the aqueous cleavage of the Si-C bond of SiF3-CH3 (a cluster model of a low-k organosilicate) by OH⁻, 4 further explicit waters, etchant at 1 mol/L, an alternative to the lowest path found, associative path
functional: DLPNO-CCSD(T)/CBS//B3LYP-D4 plus ωB97M-V/SMD solvation
remark: this method missed its lab check
activation free energy at 25 °C (largest rise from the reactants or any earlier minimum): 144.3 kJ/mol

aqueous oxidation of the Si-H bond of SiH(SiH3)2-H (a cluster model of silicon) by H2O2 with F⁻, 3 further explicit waters, etchant at 1 mol/L, its parts already together, an alternative to the lowest path found, multistep oxidation
functional: ωB97M-V/C-PCM//B3LYP-D4
remark: this method missed its lab check
activation free energy at 25 °C (largest rise from the reactants or any earlier minimum): 127.7 kJ/mol

aqueous cleavage of the Ge-O bond of GeH(GeH3)2-OH (a cluster model of germanium) by HF2⁻, associative attack at 1 molar etchant, with 3 more water molecules included explicitly
functional: PBE0-D3(BJ)/SMD//B3LYP-D4
remark: this method missed its lab check
activation free energy at 25 °C (largest rise from the reactants or any earlier minimum): 52.9 kJ/mol
log10 of the Eyring rate constant per bond (s⁻¹) at 25 °C and 1 M etchant: 3.5

Si–O bond cleavage in Si(OSiH₃)₂Cl-OSiH₃ (a cluster model of SiO₂) by HF₂⁻ in aqueous solution, associative attack at 1 molar etchant, with 3 more water molecules included explicitly
functional: PBE0-D3(BJ)/SMD//B3LYP-D4
remark: this method missed its lab check
activation free energy at 25 °C (largest rise from the reactants or any earlier minimum): 57.2 kJ/mol
log10 of the Eyring rate constant per bond (s⁻¹) at 25 °C and 1 M etchant: 2.8

H₃PO₄-induced Si–O bond scission of the Si(OH)₃-OB(OH)₃⁻ anion, a cluster model for borosilicate glass, in water, associative attack at 1 molar etchant, with 3 more water molecules included explicitly
functional: ωB97M-V/SMD//B3LYP-D4
remark: this method missed its lab check
activation free energy at 25 °C (largest rise from the reactants or any earlier minimum): 58.9 kJ/mol
log10 of the Eyring rate constant per bond (s⁻¹) at 25 °C and 1 M etchant: 2.5
common logarithm of the per-bond second-order rate constant k_2 in L mol⁻¹ s⁻¹ (Eyring theory, 25 °C, infinite dilution): 4.4

the aqueous cleavage of the Ti-O bond of TiF3-OTi(OH)3 (a cluster model of TiO2) by F⁻, 3 further explicit waters, etchant at 1 mol/L, a path on which the metal first binds the new group
functional: PBE0-D3(BJ)/SMD//B3LYP-D4
remark: this method missed its lab check; the metal has fewer neighbors than in many solids, so may react far more easily than its film; the metal may hold too few waters; ωB97M-V's barriers on metals are below measured ones; forms with a further bridge, which can be much lower, were left out
activation free energy at 25 °C (largest rise from the reactants or any earlier minimum): 44.4 kJ/mol
log10 of the Eyring rate constant per bond (s⁻¹) at 25 °C and 1 M etchant: 5.0

the aqueous cleavage of the Si-N bond of Si(NH2)3-NH2 (a cluster model of silicon nitride) by HF2⁻ with NH4⁺, 3 further explicit waters, etchant at 1 mol/L, its parts already together, associative path
functional: LC-ωPBE-D3(BJ)/SMD//B3LYP-D4
remark: this method missed its lab check; ωB97M-V's Si-N barriers are far below those from measured etch rates
activation free energy at 25 °C (largest rise from the reactants or any earlier minimum): 26.6 kJ/mol
log10 of the Eyring rate constant per bond (s⁻¹) at 25 °C and 1 M preassociated etchant: 8.1

hydrolytic cleavage of the boron–oxygen bond of the B₂O₃ model compound B(OH)₂-OB(OH)₂ by H2O in an aqueous medium, associative pathway in pure water, 3 extra explicit H2O
functional: ωB97M-V/C-PCM//B3LYP-D4
remark: this method missed its lab check
activation free energy at 25 °C (largest rise from the reactants or any earlier minimum): 54.2 kJ/mol
base-10 logarithm of the per-bond Eyring rate (s⁻¹) in neat water at 25 °C: 3.3

aqueous-phase Si–O bond scission in the SiO₂ model cluster Si(OSiH₃)(OH)₂-OSiH₃ by H2O with the assistance of H₂PO₄⁻, 3 additional explicit H₂O, etchant at 1 mol L⁻¹, alternative pathway (associative) rather than the lowest found
functional: ωB97M-V/C-PCM//B3LYP-D4
remark: this method missed its lab check
activation free energy at 25 °C (largest rise from the reactants or any earlier minimum): 58.8 kJ/mol

water-induced Si–C bond rupture in a low-κ organosilicate modeled as a Si(OH)F₂-CH₃ cluster in aqueous solution, associative pathway in pure water, 3 extra explicit H2O
functional: r2SCAN-D4/SMD//B3LYP-D4
remark: this method missed its lab check
activation free energy at 25 °C (largest rise from the reactants or any earlier minimum): 145.6 kJ/mol
base-10 logarithm of the per-bond Eyring rate (s⁻¹) in neat water at 25 °C: -12.7

the aqueous cleavage of the Zr-O bond of Zr(OH)3-OZr(OH)3 (a cluster model of ZrO2) by H3PO4, 3 further explicit waters, etchant at 1 mol/L, a path on which the metal first binds the new group
functional: ωB97M-V/SMD//B3LYP-D4
remark: this method missed its lab check; the metal has fewer neighbors than in many solids, so may react far more easily than its film; the metal may hold too few waters; ωB97M-V's barriers on metals are below measured ones; forms with a further bridge, which can be much lower, were left out
activation free energy at 25 °C (largest rise from the reactants or any earlier minimum): 75.4 kJ/mol
log10 of the Eyring rate constant per bond (s⁻¹) at 25 °C and 1 M etchant: -0.4

solution-phase oxidation by HO₂⁻ of the Si–Si linkage in SiH(OH)₂–SiH₃ (a cluster mimicking silicon, with water as solvent), multistep oxidation in 1 M etchant with 3 extra explicit solvent waters
functional: ωB97M-V/SMD//B3LYP-D4
remark: this method missed its lab check
activation free energy at 25 °C (largest rise from the reactants or any earlier minimum): 28.4 kJ/mol
log10 of the Eyring rate constant per bond (s⁻¹) at 25 °C and 1 M etchant: 7.8

HF₂⁻ attack on cluster-modeled low-k organosilicate (Si(CH₃)₃-OSiH₃) in water with Si-O bond rupture, associative attack at 1 molar etchant, with 3 more water molecules included explicitly
functional: DLPNO-CCSD(T)/CBS//B3LYP-D4 plus ωB97M-V/SMD solvation
remark: this method missed its lab check
activation free energy at 25 °C (largest rise from the reactants or any earlier minimum): 87.7 kJ/mol
log10 of the Eyring rate constant per bond (s⁻¹) at 25 °C and 1 M etchant: -2.6

aqueous cleavage of the B-O bond of [B(OH)F2-OSiH3]⁻ (a cluster model of borosilicate glass) by acid hydrolysis with H3O⁺, 3 extra explicit H2O, [etchant] = 1 M, dissociative mechanism
functional: DLPNO-CCSD(T)/CBS//B3LYP-D4 plus ωB97M-V/SMD solvation
remark: this method missed its lab check; rough, as its top isn't a saddle
activation free energy at 25 °C (largest rise from the reactants or any earlier minimum): 50.4 kJ/mol
log10 of the Eyring rate constant per bond (s⁻¹) at 25 °C and 1 M etchant: 4.0

aqueous cleavage of the Si-O bond of SiH(SiH3)2-OH (a cluster model of silicon) by F⁻, associative attack at 1 molar etchant, with 3 more water molecules included explicitly
functional: DLPNO-CCSD(T)/CBS//B3LYP-D4 plus ωB97M-V/SMD solvation
remark: this method missed its lab check
activation free energy at 25 °C (largest rise from the reactants or any earlier minimum): 92.8 kJ/mol
log10 of the Eyring rate constant per bond (s⁻¹) at 25 °C and 1 M etchant: -3.5

aqueous Ge(OH)₃-OSiH₃ + HBr reaction (Ge–O cleavage, SiGe oxide cluster model), 3 more waters included explicitly, 1 mol dm⁻³ etchant with its components already associated, proceeds associatively
functional: PBE0-D3(BJ)/SMD//B3LYP-D4
remark: this method missed its lab check
activation free energy at 25 °C (largest rise from the reactants or any earlier minimum): 47.7 kJ/mol
log10 of the Eyring rate constant per bond (s⁻¹) at 25 °C and 1 M preassociated etchant: 4.4

oxidation by aqueous H₂O₂ of the Si–Si bond in silicon modeled as a Si(OH)₃–SiH₃ cluster, multistep oxidation in 1 M etchant with 6 extra explicit solvent waters
functional: PBE0-D3(BJ)/SMD//B3LYP-D4
remark: this method missed its lab check
activation free energy at 25 °C (largest rise from the reactants or any earlier minimum): 80.5 kJ/mol
log10 of the Eyring rate constant per bond (s⁻¹) at 25 °C and 1 M etchant: -1.3

the aqueous cleavage of the P-O bond of [PH(O)2-OPH(O)2]²⁻ by water, 3 further explicit waters, in pure water, an alternative to the lowest path found, direct path with no adduct
functional: LC-ωPBE-D3(BJ)/SMD//B3LYP-D4
remark: this method missed its lab check; continuum solvation is poor at so high a charge
activation free energy at 25 °C (largest rise from the reactants or any earlier minimum): 136.2 kJ/mol

aqueous cleavage of the Si-O bond of Si(OH)F2-OSiH3 (a cluster model of SiO2) by water (helped by NH4⁺), 3 additional explicit H₂O, etchant at 1 mol L⁻¹, alternative pathway (associative) rather than the lowest found
functional: r2SCAN-D4/SMD//B3LYP-D4
remark: this method missed its lab check
activation free energy at 25 °C (largest rise from the reactants or any earlier minimum): 46.7 kJ/mol

hydrolytic cleavage of the silicon–germanium bond of the SiGe model compound SiHF₂-GeH₃ by H2O in an aqueous medium, associative pathway in pure water, 3 extra explicit H2O
functional: r2SCAN-D4/SMD//B3LYP-D4
remark: this method missed its lab check; ωB97M-V's barriers for Ge and SiGe are far above those from measured etch rates
activation free energy at 25 °C (largest rise from the reactants or any earlier minimum): 57.1 kJ/mol
base-10 logarithm of the per-bond Eyring rate (s⁻¹) in neat water at 25 °C: 2.8

aqueous cleavage of the In-O bond of In(OH)2(H2O)-OZn(OH)(H2O)2 (a cluster model of an oxide of In, Ga, Zn or Sn, such as IGZO or ITO) by HF, explicit solvation by 3 further H2O, 1 mol dm⁻³ etchant, mechanism in which the metal first coordinates the new ligand
functional: ωB97M-V/C-PCM//B3LYP-D4
remark: this method missed its lab check; the metal has fewer neighbors than in many solids, so may react far more easily than its film; the metal may hold too few waters; ωB97M-V's barriers on metals are below measured ones; forms with a further bridge, which can be much lower, were left out
activation free energy at 25 °C (largest rise from the reactants or any earlier minimum): 47.1 kJ/mol
log10 of the Eyring rate constant per bond (s⁻¹) at 25 °C and 1 M etchant: 4.5

Si–N bond cleavage in Si(CH₃)₂(NH₂)-NHSiH₃ (a cluster model of SiCN) by OH⁻ in aqueous solution, associative attack at 1 molar etchant, with 3 more water molecules included explicitly
functional: r2SCAN-D4/SMD//B3LYP-D4
remark: this method missed its lab check; ωB97M-V's Si-N barriers are far below those from measured etch rates
activation free energy at 25 °C (largest rise from the reactants or any earlier minimum): 74.4 kJ/mol
log10 of the Eyring rate constant per bond (s⁻¹) at 25 °C and 1 M etchant: -0.2

aqueous Si(SiH₃)F₂-SiH₃ + H₃O⁺ reaction (acid hydrolysis of the Si–Si bond in a cluster model of silicon), 3 extra explicit H2O, [etchant] = 1 M, direct route, no adduct
functional: r2SCAN-D4/SMD//B3LYP-D4
remark: this method missed its lab check; probably too high, as the hydronium must stay beside the bond
activation free energy at 25 °C (largest rise from the reactants or any earlier minimum): 146.8 kJ/mol
log10 of the Eyring rate constant per bond (s⁻¹) at 25 °C and 1 M etchant: -12.9

aqueous cleavage of the Ge-F bond of [GeF5-F]²⁻ by OH⁻, 3 extra explicit H2O, [etchant] = 1 M, dissociative mechanism
functional: PBE0-D3(BJ)/SMD//B3LYP-D4
remark: this method missed its lab check; continuum solvation is poor at so high a charge; rough, as its top isn't a saddle
activation free energy at 25 °C (largest rise from the reactants or any earlier minimum): 137.7 kJ/mol
log10 of the Eyring rate constant per bond (s⁻¹) at 25 °C and 1 M etchant: -11.3

Si-Si cleavage reaction between F⁻(aq) and the Si(SiH₃)(OH)₂-SiH₃ cluster model of silicon, associative attack at 1 molar etchant, with 3 more water molecules included explicitly
functional: PBE0-D3(BJ)/SMD//B3LYP-D4
remark: this method missed its lab check
activation free energy at 25 °C (largest rise from the reactants or any earlier minimum): 48.8 kJ/mol
log10 of the Eyring rate constant per bond (s⁻¹) at 25 °C and 1 M etchant: 4.2

the aqueous cleavage of the Ge-O bond of GeCl(OH)2-OGeH3 (a cluster model of GeO2) by water, 3 further explicit waters, in pure water, associative path
functional: ωB97M-V/C-PCM//B3LYP-D4
remark: this method missed its lab check
activation free energy at 25 °C (largest rise from the reactants or any earlier minimum): 22.1 kJ/mol
base-10 logarithm of the per-bond Eyring rate (s⁻¹) in neat water at 25 °C: 8.9

Si–H bond cleavage in Si(OH)F₂-H by OH⁻ in aqueous solution, 3 additional explicit H₂O, etchant at 1 mol L⁻¹, alternative pathway (associative) rather than the lowest found
functional: ωB97M-V/SMD//B3LYP-D4
remark: this method missed its lab check
activation free energy at 25 °C (largest rise from the reactants or any earlier minimum): 93.2 kJ/mol

Cl₂-induced oxidation in water of the Ge–Si linkage in a Ge(SiH₃)(OH)₂–SiH₃ cluster representing SiGe, single-step oxidation in 1 M etchant, 3 extra water molecules treated explicitly
functional: r2SCAN-D4/SMD//B3LYP-D4
remark: this method missed its lab check; ωB97M-V's barriers for Ge and SiGe are far above those from measured etch rates
activation free energy at 25 °C (largest rise from the reactants or any earlier minimum): 42.9 kJ/mol
log10 of the Eyring rate constant per bond (s⁻¹) at 25 °C and 1 M etchant: 5.3

Ge-H bond breaking on germanium with H2O as the attacking species (GeH(GeH₃)₂-H cluster, aq.), microsolvated by 4 additional waters, in pure water, direct adduct-free channel
functional: r2SCAN-D4/SMD//B3LYP-D4
remark: this method missed its lab check; ωB97M-V's barriers for Ge and SiGe are far above those from measured etch rates
activation free energy at 25 °C (largest rise from the reactants or any earlier minimum): 166.6 kJ/mol
base-10 logarithm of the per-bond Eyring rate (s⁻¹) in neat water at 25 °C: -16.4

aqueous Si-Si bond oxidation with H₂O₂ as the oxidant in the SiH₂(OH)-Si(SiH₃)(GeH₃)₂ cluster used to model SiGe, 3 additional explicit waters, etchant concentration 1 mol L⁻¹, via a stepwise oxidation mechanism, not the lowest route located
functional: ωB97M-V/SMD//B3LYP-D4
remark: this method missed its lab check
activation free energy at 25 °C (largest rise from the reactants or any earlier minimum): 89.5 kJ/mol

aqueous cleavage of the Si-H bond of Si(OSiH3)3-H (a cluster model of silicon's native oxide) by two HF, 3 more waters included explicitly, 1 mol dm⁻³ etchant with its components already associated, proceeds associatively
functional: ωB97M-V/SMD//B3LYP-D4
remark: this method missed its lab check
activation free energy at 25 °C (largest rise from the reactants or any earlier minimum): 91.5 kJ/mol
log10 of the Eyring rate constant per bond (s⁻¹) at 25 °C and 1 M preassociated etchant: -3.2

the aqueous cleavage of the Ge-Si bond of Ge(GeH3)(SiH3)(OH)-SiH3 (a cluster model of SiGe) by OH⁻, 3 further explicit waters, etchant at 1 mol/L, an alternative to the lowest path found, direct path with no adduct
functional: ωB97M-V/C-PCM//B3LYP-D4
remark: this method missed its lab check; rough, as a constrained structure stands in for a saddle; ωB97M-V's barriers for Ge and SiGe are far above those from measured etch rates
activation free energy at 25 °C (largest rise from the reactants or any earlier minimum): 87.5 kJ/mol